Computed values

compound & symmetry & system & functional & remark & result \\
\hline
GeSi$_{4}$ & R$\bar{3}$m, #166 & shear strain of +5.4% between the [11$\bar{2}$0] and [1$\bar{1}$00] directions & GGA-PBEsol & - & average nearest-neighbor distance 2.348 angstrom; minimum first-shell coordination distance d$_{min}$ of Ge 2.363 angstrom; d$_{max}$ from Ge to its first coordination shell 2.404 angstrom \\
Ba$_{3}$TaTi$_{2}$O$_{9}$ & P4/mmm, #123 & +2% biaxial strain in (001), no Poisson relaxation & r²SCAN & - & average nearest-neighbor distance 2.177 angstrom; minimum first-shell coordination distance d$_{min}$ of Ta 1.987 angstrom; d$_{max}$ from Ta to its first coordination shell 2.057 angstrom \\
FeSe & - & nanosheet, biaxial strain ε$_{∥}$ = -1% & GGA-PBEsol & doubtful & average nearest-neighbor distance 2.274 angstrom; thickness d from the bottommost to the topmost atom 2.803 angstrom; minimum first-shell coordination distance d$_{min}$ of Fe 2.274 angstrom; d$_{max}$ from Fe to its first coordination shell 2.533 angstrom \\
YTaO4 & P-4m2 & - & GGA-PBE & doubtful & average nearest-neighbor distance 2.100 angstrom; mean bond length between the Y site and its 4 nearest neighbours 2.179 angstrom \\
ReMoO$_{6}$ & P4/mmm, #123 & - & LDA & doubtful & average nearest-neighbor distance 1.857 angstrom; minimum first-shell coordination distance d$_{min}$ of Re 1.849 angstrom \\
CsSrBr3 & Pm-3m & on the lattice of CsCaBr3 & GGA-PBEsol & - & average nearest-neighbor distance 3.056 angstrom; mean bond length between the Sr site and its 6 nearest neighbours 2.823 angstrom \\
ScFeCl$_{6}$ & - & nanosheet, biaxial strain ε$_{∥}$ = -1% & GGA-PBEsol & - & average nearest-neighbor distance 2.385 angstrom; thickness d from the bottommost to the topmost atom 2.790 angstrom; minimum first-shell coordination distance d$_{min}$ of Fe 2.373 angstrom; d$_{max}$ from Fe to its first coordination shell 2.373 angstrom \\
rhombohedral Al2GaInO6 & R3 & (0001) in-plane biaxial strain of +1.6%, no out-of-plane cell relaxation & GGA-PBE & - & average nearest-neighbor distance 1.948 angstrom; minimum first-shell coordination distance d$_{min}$ of O 1.909 angstrom; d$_{max}$ from O to its first coordination shell 2.118 angstrom \\
Ta2ZrN3 & P-62m & on the lattice of Ta2NbN3 & GGA-PBE & - & average nearest-neighbor distance 2.135 angstrom; mean bond length between the Zr site and its 3 nearest neighbours 2.125 angstrom \\
Ag$_{2}$CuSn & Pmm2, #25 & +3% biaxial strain in (010), no Poisson relaxation & GGA-PBE & - & average nearest-neighbor distance 2.919 angstrom; minimum first-shell coordination distance d$_{min}$ of Ag 2.901 angstrom; d$_{max}$ from Ag to its first coordination shell 3.112 angstrom \\
Hf2TiVO8 & Cm & -2.25% uniaxial strain along [001], other dimensions held & r²SCAN & - & average nearest-neighbor distance 1.880 angstrom; minimum first-shell coordination distance d$_{min}$ of O 1.665 angstrom; d$_{max}$ from O to its first coordination shell 2.508 angstrom \\
PtSSe & - & sheet, on the lattice of SnSSe & r²SCAN & - & average nearest-neighbor distance 2.473 angstrom; thickness d from the bottommost to the topmost atom 2.420 angstrom; mean bond length between the Pt site and its 6 nearest neighbours 2.483 angstrom \\
ThPtPb & P$\bar{6}$2m, #189 & same cell size and shape as ThCoPb & r²SCAN & - & average nearest-neighbor distance 2.883 angstrom; mean bond length between the Pt site and its 9 nearest neighbours 2.943 angstrom \\
In$_{2}$AlGaAsSb$_{3}$ & Amm2, #38 & shear strain of +3.6% between the [001] and [010] directions & GGA-PBEsol & - & average nearest-neighbor distance 2.630 angstrom; minimum first-shell coordination distance d$_{min}$ of In 2.644 angstrom; d$_{max}$ from In to its first coordination shell 2.801 angstrom \\
WSTe & P$\bar{6}$m2, #187 & same cell size and shape as ReSTe & PBE+D3(BJ) & - & average nearest-neighbor distance 2.569 angstrom; mean bond length between the W site and its 6 nearest neighbours 2.569 angstrom \\
RuCoAl$_{2}$ & P4/mmm, #123 & -2.4% biaxial strain in (001), no Poisson relaxation & r²SCAN & - & average nearest-neighbor distance 2.464 angstrom; minimum first-shell coordination distance d$_{min}$ of Ru 2.516 angstrom; d$_{max}$ from Ru to its first coordination shell 2.516 angstrom \\